With DFT-r2SCAN, we obtain for RbAlSe2O7 (space group R-3m) a distance to the next valence band of 0.01 eV.

Calculations on PdIr2V (space group Ama2) with DFT-r2SCAN (remark: metallic, and in good metals electrons carry most of the heat) yield a bulk over shear modulus of 2.16, a longitudinal sound speed of 5.46 km/s, a transverse sound speed of 2.92 km/s, a mean sound speed of 3.27 km/s, a Debye temperature of 404 K and a minimum lattice thermal conductivity of 1.1 W/(m K).